Calculated properties

compound & case & theory & remark & result \\
\hline
single Cl-for-O substitution in an amorphous InGaZnO₄ model obtained by cooling at 3 K ps⁻¹ & where the removed O had bonds to Ga (1.85 Å), Zn (1.96 Å) and In (2.16 and 2.38 Å) & HISS & a learned potential made the glass; not checked against measurements; one site in one model & (+1/−1) transition level below the conduction band -0.43 eV \\
N on O's site in amorphous Ga-Zn oxide (Ga:Zn = 2:1) & at an O site originally bonded to Ga at 1.83 Å, Ga at 1.94 Å, Zn at 2.09 Å & HSE06 & a learned potential made the glass; not checked against measurements, and a related check on crystals missed; the RPA puts such levels lower in energy; one site in one model; includes a lasting rearrangement of the glass & (+1/−1) transition level below the conduction band 1.58 eV \\
substitutional F on the O site in amorphous In-Ga-O (In:Ga = 2:1) & 3-fold O site, pre-defect distances 1.85/1.87 Å to Ga and 2.30 Å to In & r²SCAN & a learned potential made the glass; not checked against measurements; one site in one model; may include the glass's own relaxation; in a larger cell the conduction band may take its electrons & (+1/−1) transition level below the conduction band -1.41 eV \\
N on O's site in amorphous In-Ga-Zn oxide (In:Ga:Zn = 1:2:1) & at an O site originally bonded to Ga at 1.85 Å, Zn at 1.94 Å, In at 2.27 Å & r²SCAN & a learned potential made the glass; not checked against measurements, and a related check on crystals missed; the RPA puts such levels lower in energy; one site in one model & (+1/−1) transition level below the conduction band 0.85 eV \\
O interstitial in amorphous In-Ga-Zn-O (In:Ga:Zn = 3:2:1) & at a site where it rests at charge 0 as a peroxide ion, with O bonded to Ga at 1.91 Å, In at 2.16 Å, and O bonded to Zn at 1.98 Å, Ga at 2.01 Å & DD-PBE0 & a learned potential made the glass; not checked against measurements, and a related check on crystals missed; one site in one model & (0/−2) transition level below the conduction band 1.24 eV; (0/−2) transition level above the valence band 2.09 eV \\
oxygen interstitial (O_i) in amorphous In-Zn oxide with In:Zn = 5:1 & site that forms a peroxide in charge state 0, with one O bonded to In at 2.26 and 2.33 Å and the other to Zn at 2.06 Å and In at 2.29 and 2.36 Å & DD-PBE0 & a learned potential made the glass; not checked against measurements, and a related check on crystals missed; one site in one model & (0/−2) transition level below the conduction band 0.67 eV; (0/−2) transition level above the valence band 1.72 eV \\
substitutional N at the O site in a-InGaZnO with In:Ga:Zn = 1:3:2 & 3-fold O site, pre-defect distances 1.82/1.88 Å to Ga and 1.94 Å to Zn & HSE06 (relaxed in HSE06) & a learned potential made the glass; not checked against measurements, and a related check on crystals missed; the RPA puts such levels lower in energy; one site in one model & (+1/−1) transition level below the conduction band 1.21 eV \\
an O vacancy holding one H in amorphous In-Ga-Zn oxide (In:Ga:Zn = 1:4:1) & mean over 3 sites with 1 In + 1 Ga + 1 Zn around the site & HSE06 & a learned potential made the glass; not checked against measurements; the RPA puts such levels lower in energy; some of its traps are shallow in r2SCAN, and may ionise in a larger cell & (+1/−1) transition level below the conduction band -0.34 eV; energy of the conduction band minimum relative to the (+1/-1) transition level, after any downhill hop at each charge -0.45 eV \\
substitutional N on the O site in amorphous In-Ga-O (In:Ga = 3:1) & oxygen position formerly bound to one gallium (1.97 Å) and three indium atoms (2.12, 2.19, 2.32 Å) & HSE06 (relaxed in HSE06) & a learned potential made the glass; not checked against measurements, and a related check on crystals missed; the RPA puts such levels lower in energy; one site in one model & (+1/−1) transition level below the conduction band 0.34 eV \\
self-trapped holes (a peroxide at charge +2) in amorphous In-Zn oxide (In:Zn = 2:1) & on atoms within a few Å of an O site at the top of the valence band, originally bonded to Zn at 1.98 Å, Zn at 1.98 Å, In at 2.09 Å, In at 2.21 Å & r²SCAN & a learned potential made the glass; not checked against measurements, and a related check on crystals missed; one site in one model; the holes would rather be in the valence band & (+2/0) transition level below the conduction band 1.05 eV; (+2/0) transition level above the valence band -0.33 eV \\
vacant O site in amorphous In–Zn oxide (In:Zn = 1:2) & S4 (156-atom structural model) & r²SCAN & a learned potential made the glass; not checked against measurements; the RPA puts such levels lower in energy & E_C − ε(+2/0) with each charge state at its lowest-energy site -0.69 eV \\
substitutional N at the O site in a-InGaZnO with In:Ga:Zn = 5:1:3 & where the removed O had bonds to Ga (1.92 Å), Zn (2.14 Å) and In (2.26 and 2.28 Å) & HSE06 (relaxed in HSE06) & a learned potential made the glass; not checked against measurements, and a related check on crystals missed; the RPA puts such levels lower in energy; one site in one model & (+1/−1) transition level below the conduction band 0.66 eV \\